Simulation summary

When Al2Ba2CsF11 (space group #139) is calculated with r2SCAN, the formation energy relative to the convex hull is 0.0 meV per atom, the cohesive energy of the solid is 5.31 eV atom⁻¹ and the density is 4.27 g cm⁻³.